Simulation summary

| compound | case | functional | remark | ground-state Bader charge of Hf [e] | q_Bader(Hf) with the core hole (hole charge included) [e] |
|---|---|---|---|---|---|
| hydroxylated m-HfO2(-111) slab with 2.3 singly coordinated and 2.3 bridge-bonded OH groups per nm² of surface | surface Hf atom (bonded to 6 O, and to Cl of the adsorbate; 1.8 Å below the adsorbate-free surface's top heavy atom; one of 2 alike) beside the adsorbed product of the step O-H* + ZrCl4 → O-ZrCl3* + HCl, θ = 0.76 nm⁻² | r²SCAN on r²SCAN+rVV10 geometries | the product may have lower forms | 2.65 | 2.77 |